Within GGA-PBEsol, a Ge_{Te} center in 2H-WTe2 in P6_3/mmc (1 of 16 replaced) (remark: doubtful: it includes the strain energy of another functional's geometry) is found to have a substitution energy of 1.66 eV.

Within r2SCAN+rVV10, Sn substituting for Sb (site 3 of 4) in Na3InSb2 in P21/c (1 in 16) is found to have a net spin moment of the cell of 1 μB and a largest spin moment on one atom of 0.261 μB.

Within GGA-PBEsol, tetragonal Pt4CrV3 in I4/mmm (remark: doubtful) is found to have a density of states within about 0.4 eV of the Fermi level of 0.854 states/eV per atom, a spin polarisation near the Fermi level of -0.72 %, a largest spin moment on one atom of 1.626 μB and an energy of mixing from VPt and CrPt in the P4/mmm structure of -18.47 meV/atom.

Within GGA-PBEsol, the (001) surface of Rb2CoO3 in Cmce (13.0 Å film) (remark: not the ground state) is found to have an electron affinity of 2.95 eV.

Within HSE, a (110)-oriented surface of cubic CuPdYLa in F-43m (5.0 Å thick) is found to have a calculated band gap of 0.00 eV.

A Ga_{Fe} center in rhombohedral Sn2ZnFeO6 in R3 (1 of 4 replaced) was studied in r2SCAN+rVV10 (remark: doubtful: the cells may differ in a second way, such as a distortion that only some of them made, so their differences needn't come from the stated change), where its substitution energy equals -1.11 eV.

A (10-10)-oriented surface of trigonal AlCu6Y2 in P-3m1 (13.9 Å thick) was studied in r2SCAN+SOC (remark: doubtful: it includes the strain energy of another functional's geometry), where its surface energy equals 1.35 J/m².

Within WC, a (100)-oriented surface of tetragonal Cs4TeHI in I4mm (8.5 Å thick) is found to have an ionization potential of 2.02 eV.

Within GGA-PBEsol, a Zn_{Cu} center (site 2 of 2) in triclinic BiCuO2 in P-1 (1 of 6 replaced) (remark: doubtful: it relaxed to a cell whose proportions differ from the given one's by over 8%) is found to have a substitution energy of 0.20 eV.

Within GGA-PBEsol, a Zr_{Sn} center in cubic BiSnBa2O6 in Fm-3m (1 of 4 replaced) is found to have a substitution energy of -4.87 eV.

Within PET-OMat-S (machine-learned potential), trigonal Ga3InP3Sb in P3m1 (remark: without LO-TO splitting) is found to have a highest zone-center phonon frequency of 349 cm⁻¹.

A (100)-oriented surface of tetragonal AgLaMgSi2 in I-4m2 (8.5 Å thick) was studied in PBEsol+D3, where its calculated band gap equals 0.00 eV.